Within r2SCAN+rVV10, P-6m2 WC(10-10) on Im-3 IrAs3(100) (remark: this method failed a lab check: work of separation) is found to have a work of separation of 2.00 J/m².